Calculated properties

Q: What does r²SCAN+rVV10 with HSE06 band edges give for the Ga vacancy (V$_\text{Ga}$) in Ag$_2$Ga$_2$Te$_3$Se (space group C2) (remark: further charges may be stable)?
A: The (-1/-2) double acceptor level above the valence band is 0.37 eV, the (-1/-2) double acceptor level below the conduction band is 0.89 eV, the (-2/-3) triple acceptor level above the valence band is 0.74 eV and the (-2/-3) triple acceptor level below the conduction band is 0.52 eV.